Computed values

We ran HSE06 on r2SCAN geometries on an In atom (neighbours O at 2.14, 2.17, 2.17, 2.21 and 2.26 Å; nearest metal Zn at 3.14 Å; 2.0 Å from the defect) with the most spin in its sphere at an O vacancy (charge +1; the missing O was bonded to 2 In and 2 Zn; nearest metals In at 2.0 Å, Zn at 2.4 Å, In at 2.5 Å, Zn at 2.7 Å and Zn at 2.8 Å) in a-In-Zn-O (cation ratio In:Zn = 1:3) (remark: a learned potential made the glass; it may ionize in a larger cell; this form is never the stable one in HSE06) and found that its net s spin on the atom (in its PAW sphere) is 0.077 electrons, its net p spin on the atom (in its PAW sphere) is 0.049 electrons and its net d spin on the atom (in its PAW sphere) is 0.010 electrons.